polar orthorhombic (space group No. 29) ZrO2 with Sn on 3.12% of cation sites and uncompensated V_O on 3.12% of the O sublattice, 0 GPa, one Zr31SnO62 quasirandom supercell, spatially uniform +P to −P switching, cross-plane oxygen motion through Pbcm
functional: r²SCAN+rVV10
volume per cation at the transition state: 32.97 Å^3
computed E_gap (at the transition state): 1.79 eV

Si-substituted Pca2₁ ZrO2, 6.25% of cation sites, biaxially strained (0%) (111) film, single Zr30Si2O64 SQS, coherent polarization reversal by exchange of the polar and nonpolar spacer layers
functional: r²SCAN+rVV10
volume per cation at the transition state: 33.76 Å^3
computed E_gap (at the transition state): 4.41 eV

polar orthorhombic (Pca21) HfO2 with Ca on 3.12% of the cation sites and compensating vacancies on 1.56% of the O sites, (001) film at -1% biaxial strain, one quasi-random Hf31CaO63 cell, lowest unconstrained path found for polarization reversal in 32 formula units
functional: r²SCAN+rVV10
volume per cation at the transition state: 32.97 Å^3
computed E_gap (at the transition state): 4.16 eV

polar orthorhombic (Pca21) ZrO2 with uncompensated vacancies on 3.12% of the O sites, (111) film at -2% biaxial strain, Zr32O62 cell
functional: r²SCAN+rVV10
average volume per cation: 32.93 Å^3
⟨δ_polar⟩ of the anions from fluorite sites: 0.327 Å
mean in-plane stress (tensile positive): -8.4 GPa

Hf0.5Zr0.5O2 in the tetragonal P42/nmc phase, Hf16Zr16O64 SQS supercell, one configuration, matched to the polar phase's (001) plane at -3% biaxial strain, own lowest-energy orientation
functional: r²SCAN+rVV10
average volume per cation: 32.59 Å^3
mean in-plane stress (tensile positive): -9.1 GPa

layer-ordered wurtzite AlN with La on 8.33% of cation sites, all in every second (0001) cation layer, mechanically free, Al44La4N48 cell, homogeneous polarity inversion along the layered hexagonal pathway
functional: r²SCAN+rVV10
volume per cation at the transition state: 21.26 Å^3
axial ratio c/a at the transition state: 1.244
computed E_gap (at the transition state): 2.41 eV

P21/c HfO2 with 6.25% of the cations replaced by Si, Hf30Si2O64 SQS supercell, one configuration, matched to the polar phase's (111) plane at -3% biaxial strain, own lowest-energy orientation
functional: r²SCAN+rVV10
remark: the monoclinic phase is strongly distorted
average volume per cation: 33.48 Å^3
mean in-plane stress (tensile positive): -5.4 GPa

polar Pca2₁ HfO2 containing Ba on 9.38% of cation sites together with compensating O-site vacancies on 4.69% of O sites, unstressed, disorder represented by a single Hf29Ba3O61 quasirandom cell
functional: r²SCAN+rVV10
remark: a more distorted form of the stress-free polar phase is lower
average volume per cation: 34.22 Å^3
⟨δ_polar⟩ of the anions from fluorite sites: 0.283 Å

polar Pca2₁ HfO2 containing Ba on 3.12% of cation sites together with compensating O-site vacancies on 1.56% of O sites, (001) film, 0% biaxial strain, one Hf31BaO63 SQS
functional: r²SCAN+rVV10
average volume per cation: 33.42 Å^3
⟨δ_polar⟩ of the anions from fluorite sites: 0.289 Å
mean in-plane stress (tensile positive): 0.0 GPa

rock salt Al0.75Sc0.25N with compensating vacancies on 4.17% of the cation sites and compensating vacancies on 4.17% of the N sites, unstressed, disorder represented by a single Al34Sc12N46 quasirandom cell
functional: r²SCAN+rVV10
average volume per cation: 18.32 Å^3

polar orthorhombic HfO2 (space group Pca2_1) with 12.5% of the cations replaced by Y and 12.5% by Ta, 0 GPa, one Hf24Y4Ta4O64 quasirandom supercell, spatially uniform +P to −P switching, cross-plane oxygen motion through Pbcm
functional: r²SCAN+rVV10
volume per cation at the transition state: 32.86 Å^3
computed E_gap (at the transition state): 4.01 eV

layered h-AlN (constrained flat) with 16.7% Sc on the cation sublattice and the dopants restricted to every other c-plane, unstrained Al40Sc8N48 supercell
functional: r²SCAN+rVV10
average volume per cation: 20.61 Å^3
ratio of lattice constants c/a: 1.253

ZrO2 (polar orthorhombic, Pca2_1) with Al on 6.25% of cation sites and O-site vacancies of which 1.56% of O sites are compensating and 3.12% uncompensated, fully relaxed, one Zr30Al2O61 SQS, uniform switching through the tetragonal P4_2/nmc structure
functional: r²SCAN+rVV10
volume per cation at the transition state: 33.51 Å^3
computed E_gap (at the transition state): 0.95 eV

Sc-doped wurtzite GaN with Sc on 66.7% of cation sites, unstressed, disorder represented by a single Sc32Ga16N48 quasirandom cell
functional: r²SCAN+rVV10
average volume per cation: 25.29 Å^3
ratio of lattice constants c/a: 1.306
average internal parameter u: 0.4615

polar orthorhombic (Pca21) HfO2 with Sc on 12.5% of the cation sites and compensating vacancies on 3.12% of the O sites, stress-free, one quasi-random Hf28Sc4O62 cell
functional: r²SCAN+rVV10
average volume per cation: 33.08 Å^3
⟨δ_polar⟩ of the anions from fluorite sites: 0.245 Å

polar orthorhombic (Pca21) ZrO2 with Ba on 3.12% of the cation sites and compensating vacancies on 1.56% of the O sites, (001) film at -1% biaxial strain, one quasi-random Zr31BaO63 cell
functional: r²SCAN+rVV10
average volume per cation: 33.75 Å^3
⟨δ_polar⟩ of the anions from fluorite sites: 0.301 Å
mean in-plane stress (tensile positive): -4.3 GPa

polar orthorhombic (Pca21) HfO2 with La on 3.12% of the cation sites and Nb on 3.12% of the cation sites, stress-free, one quasi-random Hf30LaNbO64 cell, uniform polarization reversal with the polar and spacer layers swapping roles
functional: r²SCAN+rVV10
remark: another path to the same state is lower
volume per cation at the transition state: 35.46 Å^3
computed E_gap (at the transition state): 3.88 eV

polar Pca2₁ Hf0.5Zr0.5O2 containing Y on 6.25% of cation sites together with compensating O-site vacancies on 1.56% of O sites, -1% biaxially strained (111) film, disorder represented by a single Hf15Zr15Y2O63 SQS, concerted polarization flip via Pbcm as the oxygens pass between cations from one side of their plane to the other
functional: r²SCAN+rVV10
volume per cation at the transition state: 32.96 Å^3
computed E_gap (at the transition state): 3.86 eV

polar orthorhombic (Pca21) ZrO2 with Ce on 6.25% of the cation sites, with the dopants filling adjacent cation planes in turn, normal to the polar phase's b axis, stress-free, Zr30Ce2O64 cell, uniform polarization reversal through the tetragonal structure
functional: r²SCAN+rVV10
volume per cation at the transition state: 34.42 Å^3
computed E_gap (at the transition state): 2.63 eV

Mo-doped polar orthorhombic (Pca2_1) ZrO2 with Mo on 12.5% of the cation sites and compensating vacancies on 6.25% of the cation sites, 0 GPa, one Zr26Mo4O64 quasirandom supercell, spatially uniform +P to −P switching, cross-plane oxygen motion through Pbcm
functional: r²SCAN+rVV10
volume per cation at the transition state: 32.97 Å^3
computed E_gap (at the transition state): 1.93 eV

La-doped wurtzite Al0.75Sc0.25N with La on 4.17% of cation sites, unstressed, disorder represented by a single Al34Sc12La2N48 quasirandom cell
functional: r²SCAN+rVV10
average volume per cation: 23.18 Å^3
ratio of lattice constants c/a: 1.557
average internal parameter u: 0.3906

antipolar orthorhombic (Pbca) HfO2 doped with 6.25 cat.% Pb, charge-compensated by oxygen vacancies on 3.12% of the O sites, unstressed, disorder represented by a single Hf30Pb2O62 quasirandom cell
functional: r²SCAN+rVV10
average volume per cation: 33.21 Å^3

polar orthorhombic (Pca21) Hf0.5Zr0.5O2 with Gd on 3.12% of the cation sites and F on 1.56% of the anion sites, unstressed, disorder represented by a single Zr16Hf15GdO63F quasirandom cell
functional: r²SCAN+rVV10
average volume per cation: 33.76 Å^3
⟨δ_polar⟩ of the anions from fluorite sites: 0.286 Å

polar Pca2₁ ZrO2 containing In on 6.25% of cation sites together with compensating O-site vacancies on 1.56% of O sites, (001) film, +2% biaxial strain, one Zr30In2O63 SQS
functional: r²SCAN+rVV10
average volume per cation: 35.02 Å^3
⟨δ_polar⟩ of the anions from fluorite sites: 0.245 Å
mean in-plane stress (tensile positive): 7.7 GPa